{"compound": "Si₂Ge≡Ge• centre near the SiO2/relaxed Si0.25Ge0.75(001) interface", "system": "1.4 Å into the Si0.25Ge0.75 from interface 1, total charge +1, reaction: Ge-H + H in a bond of the channel → bare Ge + H2", "method": "r2SCAN", "remark": "one path at one site in one model; the reactants have a lower arrangement; the same calculation in HSE06 missed its lab check", "initial state energy (EIS) with respect to the isolated neutral DB, gaseous H2 and a hole at the Si0.25Ge0.75 valence band edge [eV]": 0.49}